Formula	Symmetry	Theory	Result
Ac2NOCl	P3m1, no. 156	DFT (PBEsol)	static relative permittivity 12
MgZnSe2	Pmc21	r2SCAN meta-GGA	harmonic mean of the directional hole effective masses 0.457 mₑ